As1 Ga1 Mg2 N4 (space group No. 31) by r2SCAN → largest principal value of the r2SCAN BTE lattice thermal conductivity tensor at 300 K 66.68 W/m·K
Ba2 In1 Sb1 Se5 (010) (space group No. 36) by r2SCAN → surface energy per unit area 0.45 J/m²
defect chalcopyrite CdGa2S4 (space group I-4) by an optimally tuned hybrid (PBE-based, with a spin-orbit correction) → min. direct gap minus E_g (optimally tuned hybrid DFT) 0.00 eV
CaF2-type iron disilicide by r2SCAN → magnetic moment per atom 0.00 Bohr magnetons per atom